{"compound": "Al₃Au₃Se₅S", "space_group": "Cm", "method": "HISS", "VRH shear modulus G [GPa]": 27.02, "Hill Young's modulus EH [GPa]": 72.43, "maximum phonon frequency at Γ (simulation cell) [cm⁻¹]": 419.4, "ΔH_mix relative to AuAlS₂ (R3̄m) and AuAlSe₂ (R3̄m) [meV atom⁻¹]": 7.466, "Poisson's ratio (Hill)": 0.340, "longitudinal acoustic velocity (polycrystalline average) [km/s]": 4.024}
{"compound": "CdClI", "space_group": "P21/m", "method": "PBEsol+D3", "theoretical E_gap [eV]": 2.32}
{"compound": "Ga₅RuSc", "space_group": "P4/mmm", "system": "Lu(Sc) defect, sublattice concentration 1/4", "method": "r2SCAN+SOC", "substitution energy [eV]": -0.01}
{"compound": "(100) yttrium indium oxide surface", "space_group": "Pnma", "system": "8.7-Å-thick slab", "method": "HSE06", "theoretical lowest direct band-gap energy E_dir [eV]": 3.283}
{"compound": "KCsSb₃", "space_group": "Fmmm", "method": "HSE06", "theoretical widest band gap in the vicinity of the Fermi level [eV]": 0.296, "theoretical highest occupied to lowest unoccupied eigenvalue gap [eV]": 0.296}
{"compound": "Hf6NiSe2", "space_group": "P-62m", "system": "(10-10) surface, 12.7 Å film", "method": "PBEsol", "WF [eV]": 3.82}
{"compound": "PdCo₄Hf₅", "space_group": "P4/mmm", "method": "r2SCAN", "density of states N(E) averaged over approximately EF ± 0.4 eV [states/eV per atom]": 0.578, "spin polarization near the Fermi level [%]": 33.86, "largest local spin magnetic moment μ_spin [μ_B]": 1.487}
{"compound": "Sn₄ZnRh₂", "space_group": "R3̄m", "method": "HSE12s", "theoretical E_gap [eV]": 0.00}